Substitutional Na on the W site in WAl5 (P6322) (1 out of 8) was studied in OFR2 (remark: doubtful: it includes the strain energy of another functional's geometry), where its substitution energy equals 3.03 eV.
Substitutional Te on the P site in ordered GaP0.25As0.75 (P-4m2) (1 out of 4) was studied in r2SCAN+D3(BJ) (remark: doubtful), where its substitution energy equals 1.45 eV.
Substitutional F on the O site (site 7 of 8) in CaLa3Ti4O12 (Pm) (1 out of 24) was studied in AM05 (remark: doubtful: it includes the strain energy of another functional's geometry), where its substitution energy equals 1.07 eV.
Within r2SCAN+D3(BJ)-ATM, P substituting for O (next to 1 Al) in Ca3Al2O6 (I4/mmm) (1 in 30) is found to have a substitution energy of 7.68 eV.
Ni substituting for Cr in TaNb2CrN2 (P4/nmm) (1 in 8) was studied in PET-OMat-S (machine-learned potential), where its substitution energy equals 0.58 eV.
Substitutional C on the P site in B4N3P (Amm2) (1 out of 8) was studied in r²SCAN, where its substitution energy equals -3.03 eV.
Substitutional Hf on the Y site in YRhZn4 (F-43m) (1 out of 4) was studied in DFT-LDA (remark: doubtful: it includes the strain energy of another functional's geometry), where its substitution energy equals 1.01 eV.
Within r2SCAN+SOC, substitutional Si on the Sb site in LaNiSb (P63/mmc) (1 out of 8) is found to have a substitution energy of 0.69 eV.
Within HSE, substitutional Si on the Al site in Ti7Al (Fm-3m) (1 out of 4) (remark: doubtful: it includes the strain energy of another functional's geometry) is found to have a substitution energy of -0.61 eV.
Substitutional Se on the S site in La6SbTe3S2 (C2/m) (1 out of 6) was studied in HSE (remark: doubtful: it includes the strain energy of another functional's geometry), where its substitution energy equals 0.21 eV.
Within GGA-PBEsol, Pb substituting for Sb in Pd5Cu2Sb (Fmmm) (1 in 4) is found to have a substitution energy of 0.93 eV.
Substitutional Ge on the Sn site (12-fold site) in Mn3Sn2Se2 (R-3m) (1 out of 8) was studied in MACE-MPA-0 (machine-learned potential), where its substitution energy equals 0.45 eV.
Zr substituting for Sc in Sc2NiAl8 (P4/mmm) (1 in 8) was studied in vdW-DF3-opt1, where its substitution energy equals -0.02 eV.
Within HSE, substitutional Bi on the Se site in ordered Mg0.5Zn0.5Se0.25Te0.75 (Pm) (1 out of 4) (remark: doubtful: it includes the strain energy of another functional's geometry) is found to have a substitution energy of 2.69 eV.
Within PET-OMAD-S (machine-learned potential), substitutional In on the Al site (site 1 of 3) in TiRu6Al5 (C2/m) (1 out of 15) is found to have a substitution energy of 1.85 eV.
Substitutional Zr on the Sc site (site 2 of 3) in Sc3InAl2N6 (Pm) (1 out of 6) was studied in r2SCAN+D3(BJ)-ATM, where its substitution energy equals 1.15 eV.
Substitutional Co on the Ni site in HfNi4Au (F-43m) (1 out of 16) was studied in r2SCAN+rVV10, where its substitution energy equals 0.57 eV.
Within HSE, In substituting for Sn in Pb8Sn2S5Se5 (P-1) (1 in 4) (remark: doubtful: it includes the strain energy of another functional's geometry) is found to have a substitution energy of 0.26 eV.
Within HSE, substitutional Ge on the Sb site in Sr3BSbO3 (P63/mmc) (1 out of 6) (remark: doubtful: it includes the strain energy of another functional's geometry) is found to have a substitution energy of 2.53 eV.
Substitutional As on the S site (site 2 of 2) in Hf2TaS4Se2 (P-3m1) (1 out of 16) was studied in rVV10 (remark: doubtful), where its substitution energy equals 2.56 eV.
Within DFT-LDA, substitutional Cl on the Te site (site 1 of 2) in ordered Sc3AsTe1.5Se0.5 (P-1) (1 out of 9) (remark: doubtful: it includes the strain energy of another functional's geometry) is found to have a substitution energy of -0.35 eV.
I substituting for Se (site 1 of 3) in Cd4Hg2S3Se3 (Pmm2) (1 in 6) was studied in PET-MAD-S 1.6 (machine-learned potential), where its substitution energy equals 0.50 eV.
Within MS1, substitutional Sb on the As site in Ga2AlPAs2 (Cm) (1 out of 10) (remark: doubtful: it includes the strain energy of another functional's geometry) is found to have a substitution energy of 0.79 eV.
Within BEEF-vdW, Ga substituting for Sb in Pd6Ge2Sb (P31m) (1 in 6) (remark: doubtful: it includes the strain energy of another functional's geometry) is found to have a substitution energy of -0.84 eV.